## tetragonal Ba2SrAlO (space group P4/mmm)
DFT-LDA results
remark: doubtful: the cell and its end members may not have kept one structure
energy of mixing from Ba3AlO and Sr3AlO in the Pm-3m structure: -1.381 meV/atom